DFT results

[hybrid DFT (HSE06)] digallium triselenide (Ga₂Se₃) [C2/c]: theoretical lowest direct bandgap = 2.25 eV, theoretical band gap with SOC = 2.20 eV [lab value: Ga2Se3 (phase not stated): band gap = 1.9 eV; Ga2Se3 (α, sphalerite, F-43m): smallest direct gap = 2.1 eV]
[hybrid DFT (HSE06)] Cl6 Li3 Tl1 [R3]: theoretical lowest direct bandgap = 3.58 eV